According to HSE06 with spin–orbit coupling, n-type carriers in Sc3AlO6 [R-3] has a thermopower at 900 K for a doping level of 1e+18 cm⁻³ of -826 uV/K, a thermopower at 900 K for a doping level of 1e+19 cm⁻³ of -628 uV/K, a thermopower at 900 K for a doping level of 1e+20 cm⁻³ of -430 uV/K and a thermopower at 900 K for a doping level of 1e+21 cm⁻³ of -238 uV/K.
At the r2SCAN with spin–orbit coupling level, n-type carriers in Al2Te5 [I4/m] shows a thermopower at 900 K for a doping level of 1e+18 cm⁻³ of -673 uV/K, a thermopower at 900 K for a doping level of 1e+19 cm⁻³ of -485 uV/K, a thermopower at 900 K for a doping level of 1e+20 cm⁻³ of -298 uV/K and a thermopower at 900 K for a doping level of 1e+21 cm⁻³ of -140 uV/K.
At the HSE06 with spin–orbit coupling level, holes in NaYMgWO6 [P21] (remark: The holes are so heavy that they may hop rather than move in bands, which the calculation assumes) shows a thermopower at 900 K for a doping level of 1e+18 cm⁻³ of 861 uV/K, a thermopower at 900 K for a doping level of 1e+19 cm⁻³ of 663 uV/K, a thermopower at 900 K for a doping level of 1e+20 cm⁻³ of 465 uV/K and a thermopower at 900 K for a doping level of 1e+21 cm⁻³ of 268 uV/K.
According to r2SCAN+U with spin–orbit coupling, hole carriers in hexagonal SrNiO3 has a thermopower at 900 K for a doping level of 1e+18 cm⁻³ of 768 uV/K, a thermopower at 900 K for a doping level of 1e+19 cm⁻³ of 570 uV/K, a thermopower at 900 K for a doping level of 1e+20 cm⁻³ of 375 uV/K and a thermopower at 900 K for a doping level of 1e+21 cm⁻³ of 206 uV/K.
At the HSE06 with spin–orbit coupling level, n-type carriers in C8H10K4O13 [C2] (remark: The electrons are so heavy that they may hop rather than move in bands, which the calculation assumes) shows a thermopower at 900 K for a doping level of 1e+18 cm⁻³ of -779 uV/K, a thermopower at 900 K for a doping level of 1e+19 cm⁻³ of -581 uV/K, a thermopower at 900 K for a doping level of 1e+20 cm⁻³ of -382 uV/K and a thermopower at 900 K for a doping level of 1e+21 cm⁻³ of -182 uV/K.
At the HSE06 with spin–orbit coupling level, hole carriers in Cu2HgSiS4 [I-42m] shows a thermopower at 900 K for a doping level of 1e+18 cm⁻³ of 786 uV/K, a thermopower at 900 K for a doping level of 1e+19 cm⁻³ of 588 uV/K, a thermopower at 900 K for a doping level of 1e+20 cm⁻³ of 391 uV/K and a thermopower at 900 K for a doping level of 1e+21 cm⁻³ of 205 uV/K.
At the r2SCAN with spin–orbit coupling level, n-type carriers in MgBe2Te3 [Cc] shows a thermopower at 900 K for a doping level of 1e+18 cm⁻³ of -578 uV/K, a thermopower at 900 K for a doping level of 1e+19 cm⁻³ of -383 uV/K, a thermopower at 900 K for a doping level of 1e+20 cm⁻³ of -212 uV/K and a thermopower at 900 K for a doping level of 1e+21 cm⁻³ of -82 uV/K.
At the r2SCAN with spin–orbit coupling level, n-type carriers in ZnZr(SO4)3 [R3c] (remark: The electrons are so heavy that they may hop rather than move in bands, which the calculation assumes) shows a thermopower at 900 K for a doping level of 1e+18 cm⁻³ of -782 uV/K, a thermopower at 900 K for a doping level of 1e+19 cm⁻³ of -583 uV/K, a thermopower at 900 K for a doping level of 1e+20 cm⁻³ of -385 uV/K and a thermopower at 900 K for a doping level of 1e+21 cm⁻³ of -184 uV/K.
At the r2SCAN with spin–orbit coupling level, electrons in Ba2InSbS5 [Cmc21] shows a thermopower at 900 K for a doping level of 1e+18 cm⁻³ of -679 uV/K, a thermopower at 900 K for a doping level of 1e+19 cm⁻³ of -481 uV/K, a thermopower at 900 K for a doping level of 1e+20 cm⁻³ of -284 uV/K and a thermopower at 900 K for a doping level of 1e+21 cm⁻³ of -96 uV/K.
According to HSE06 with spin–orbit coupling, hole carriers in K4UO5 [P-1] (remark: The holes are so heavy that they may hop rather than move in bands, which the calculation assumes) has a thermopower at 900 K for a doping level of 1e+18 cm⁻³ of 832 uV/K, a thermopower at 900 K for a doping level of 1e+19 cm⁻³ of 634 uV/K, a thermopower at 900 K for a doping level of 1e+20 cm⁻³ of 435 uV/K and a thermopower at 900 K for a doping level of 1e+21 cm⁻³ of 233 uV/K.
At the r2SCAN with spin–orbit coupling level, hole carriers in palmierite (K2Pb(SO4)2) shows a thermopower at 900 K for a doping level of 1e+18 cm⁻³ of 800 uV/K, a thermopower at 900 K for a doping level of 1e+19 cm⁻³ of 601 uV/K, a thermopower at 900 K for a doping level of 1e+20 cm⁻³ of 403 uV/K and a thermopower at 900 K for a doping level of 1e+21 cm⁻³ of 202 uV/K.
According to HSE06 with spin–orbit coupling, n-type carriers in Ca3SeS2 [P-3m1] has a thermopower at 900 K for a doping level of 1e+18 cm⁻³ of -637 uV/K, a thermopower at 900 K for a doping level of 1e+19 cm⁻³ of -439 uV/K, a thermopower at 900 K for a doping level of 1e+20 cm⁻³ of -246 uV/K and a thermopower at 900 K for a doping level of 1e+21 cm⁻³ of -86 uV/K.
At the r2SCAN with spin–orbit coupling level, holes in Cd3TeO6 [R-3] (remark: The undoped crystal's own electrons and holes change the coefficient by 10 μV/K or more up to 10¹⁸ per cm³ at 900 K, and the second set's often at heavier doping and lower temperature too. Those values hang on the gap, and on giving electrons and holes the same relaxation time. r2SCAN usually makes a gap too narrow. HSE06 gives these bands a gap of 2.44 eV) shows a thermopower at 900 K for a doping level of 1e+18 cm⁻³ of 816 uV/K, a thermopower at 900 K for a doping level of 1e+19 cm⁻³ of 660 uV/K, a thermopower at 900 K for a doping level of 1e+20 cm⁻³ of 462 uV/K and a thermopower at 900 K for a doping level of 1e+21 cm⁻³ of 264 uV/K.
At the HSE06 with spin–orbit coupling level, n-type carriers in Ba2MgAs2 [Cmc21] shows a thermopower at 900 K for a doping level of 1e+18 cm⁻³ of -573 uV/K, a thermopower at 900 K for a doping level of 1e+19 cm⁻³ of -377 uV/K, a thermopower at 900 K for a doping level of 1e+20 cm⁻³ of -195 uV/K and a thermopower at 900 K for a doping level of 1e+21 cm⁻³ of -85 uV/K.
According to HSE06 with spin–orbit coupling, hole carriers in K3As [P63/mmc] (remark: The holes are so heavy that they may hop rather than move in bands, which the calculation assumes) has a thermopower at 900 K for a doping level of 1e+18 cm⁻³ of -317 uV/K, a thermopower at 900 K for a doping level of 1e+19 cm⁻³ of -90 uV/K, a thermopower at 900 K for a doping level of 1e+20 cm⁻³ of 456 uV/K and a thermopower at 900 K for a doping level of 1e+21 cm⁻³ of 282 uV/K.
At the HSE06 with spin–orbit coupling level, n-type carriers in Ag2MgGeO4 [I-4] shows a thermopower at 900 K for a doping level of 1e+18 cm⁻³ of -498 uV/K, a thermopower at 900 K for a doping level of 1e+19 cm⁻³ of -302 uV/K and a thermopower at 900 K for a doping level of 1e+20 cm⁻³ of -129 uV/K.
According to r2SCAN with spin–orbit coupling, hole carriers in cubic elpasolite Cs2KYF6 (remark: The holes are so heavy that they may hop rather than move in bands, which the calculation assumes) has a thermopower at 900 K for a doping level of 1e+18 cm⁻³ of 949 uV/K, a thermopower at 900 K for a doping level of 1e+19 cm⁻³ of 750 uV/K, a thermopower at 900 K for a doping level of 1e+20 cm⁻³ of 552 uV/K and a thermopower at 900 K for a doping level of 1e+21 cm⁻³ of 354 uV/K.
According to HSE06 with spin–orbit coupling, hole carriers in HfTiO4 [P21212] has a thermopower at 900 K for a doping level of 1e+18 cm⁻³ of 860 uV/K, a thermopower at 900 K for a doping level of 1e+19 cm⁻³ of 662 uV/K, a thermopower at 900 K for a doping level of 1e+20 cm⁻³ of 464 uV/K and a thermopower at 900 K for a doping level of 1e+21 cm⁻³ of 272 uV/K.
According to HSE06 with spin–orbit coupling, holes in BeP2 [P21/c] has a thermopower at 900 K for a doping level of 1e+18 cm⁻³ of 643 uV/K, a thermopower at 900 K for a doping level of 1e+19 cm⁻³ of 445 uV/K, a thermopower at 900 K for a doping level of 1e+20 cm⁻³ of 250 uV/K and a thermopower at 900 K for a doping level of 1e+21 cm⁻³ of 90 uV/K.
According to HSE06 with spin–orbit coupling, n-type carriers in Ca2SnS4 [Pnma] has a thermopower at 900 K for a doping level of 1e+18 cm⁻³ of -690 uV/K, a thermopower at 900 K for a doping level of 1e+19 cm⁻³ of -492 uV/K, a thermopower at 900 K for a doping level of 1e+20 cm⁻³ of -294 uV/K and a thermopower at 900 K for a doping level of 1e+21 cm⁻³ of -105 uV/K.
At the r2SCAN with spin–orbit coupling level, n-type carriers in Ag8SF6 [R-3] (remark: The undoped crystal's own electrons and holes change the coefficient by 10 μV/K or more up to 10¹⁹ per cm³ at 600 K and up to 10¹⁹ at 900 K, and the second set's often at heavier doping and lower temperature too. Those values hang on the gap, and on giving electrons and holes the same relaxation time. r2SCAN usually makes a gap too narrow. HSE06 gives these bands a gap of 1.08 eV) shows a thermopower at 900 K for a doping level of 1e+18 cm⁻³ of -146 uV/K, a thermopower at 900 K for a doping level of 1e+19 cm⁻³ of -160 uV/K and a thermopower at 900 K for a doping level of 1e+20 cm⁻³ of -143 uV/K.
According to r2SCAN with spin–orbit coupling, holes in Li2SnSe3 [Cc] has a thermopower at 900 K for a doping level of 1e+18 cm⁻³ of 690 uV/K, a thermopower at 900 K for a doping level of 1e+19 cm⁻³ of 492 uV/K, a thermopower at 900 K for a doping level of 1e+20 cm⁻³ of 298 uV/K and a thermopower at 900 K for a doping level of 1e+21 cm⁻³ of 128 uV/K.
According to HSE06, hole carriers in DyCu4In [F-43m] has a thermopower at 900 K for a doping level of 1e+18 cm⁻³ of 27 uV/K, a thermopower at 900 K for a doping level of 1e+19 cm⁻³ of 31 uV/K, a thermopower at 900 K for a doping level of 1e+20 cm⁻³ of 67 uV/K and a thermopower at 900 K for a doping level of 1e+21 cm⁻³ of 152 uV/K.
At the HSE06 with spin–orbit coupling level, n-type carriers in GaGeO3 [P-31m] shows a thermopower at 900 K for a doping level of 1e+18 cm⁻³ of -484 uV/K, a thermopower at 900 K for a doping level of 1e+19 cm⁻³ of -289 uV/K and a thermopower at 900 K for a doping level of 1e+20 cm⁻³ of -118 uV/K.